DFT results

rev-vdW-DF2 with HSE06 band edges run on tetragonal SnO, interstitial K atom, Δμi = 0 for all elements, relative to the elemental phases (remark: an unsure finite-size correction; a lower state may be missing; not converged with the cell's size; not checked against measurements) finished: formation energy with Fermi level in mid gap = 2.61 eV, most stable charge with Fermi level in mid gap = 1 e
r²SCAN+rVV10 with HSE06 band edges run on trigonal Te (P3121), interstitial Ni, with the pure elements as reservoirs (remark: an unsure finite-size correction; a lower state may be missing; not checked against measurements) finished: formation energy with Fermi level in mid gap = 0.59 eV, most stable charge with Fermi level in mid gap = 0.00 e
r²SCAN+rVV10 with HSE06 band edges run on alpha-GeTe (R3m), Sn on Te's site, with the pure elements as reservoirs (remark: not checked against measurements) finished: formation energy with Fermi level in mid gap = 0.84 eV, most stable charge with Fermi level in mid gap = -2 e
DFT-HSE06 run on gallium arsenide (GaAs), interstitial Ru atom, Δμi = 0 for all elements, relative to the elemental phases (remark: a lower state may be missing; a hybrid suits this metal reservoir poorly; not checked against measurements) finished: formation energy with Fermi level in mid gap = 2.50 eV, most stable charge with Fermi level in mid gap = 0.00 e, formation energy with Fermi level at valence band top (charge +2) = 1.73 eV, formation energy with Fermi level at valence band top (charge +1) = 1.92 eV, formation energy with Fermi level at valence band top (charge 0) = 2.50 eV
DFT-HSE06 run on polar orthorhombic ZrO2, F replacing O, at the 4a Wyckoff position, nearest neighbours 3 Zr + 1 O, d_avg = 2.23 Å, Δμi = 0 for all exchanged species, referenced to the pure elements (remark: not checked against measurements) finished: formation energy with Fermi level in mid gap = -1.14 eV, most stable charge with Fermi level in mid gap = 1 e, formation energy with Fermi level at valence band top (charge +1) = -3.90 eV, formation energy with Fermi level at valence band top (charge 0) = 1.24 eV
DFT-HSE06 run on cubic SrTiO3 (No. 221), As replacing Ti, Δμi = 0 for all elements, relative to the elemental phases (remark: a hybrid suits this metal reservoir poorly; not checked against measurements) finished: formation energy with Fermi level in mid gap = 5.54 eV, most stable charge with Fermi level in mid gap = 1 e, formation energy with Fermi level at valence band top (charge +1) = 3.88 eV
DFT-HSE06 run on zinc-blende GeSi (No. 216), interstitial Li atom, Δμi = 0 for all elements, relative to the elemental phases (remark: a lower state may be missing; not checked against measurements) finished: formation energy with Fermi level in mid gap = 0.11 eV, most stable charge with Fermi level in mid gap = 1 e, formation energy with Fermi level at valence band top (charge +1) = -0.43 eV
DFT-HSE06 run on MgO (Fm-3m), Sn on Mg's site, with the pure elements as reservoirs (remark: not checked against measurements) finished: formation energy with Fermi level in mid gap = 4.77 eV, most stable charge with Fermi level in mid gap = 2 e, formation energy with Fermi level at valence band top (charge +2) = -1.77 eV, formation energy with Fermi level at valence band top (charge 0) = 7.16 eV